r²SCAN on r²SCAN+rVV10 geometries predicts that adsorbed atomic S on α-cristobalite SiO2(101) surface with 4.9 single silanol groups per nm² (adsorption density 0.61 nm⁻²) (remark: at best metastable, as a reacted form is lower; a bond of the surface opens) has an adsorbate-induced vacuum level shift relative to the adsorbate-free surface of 0.01 eV.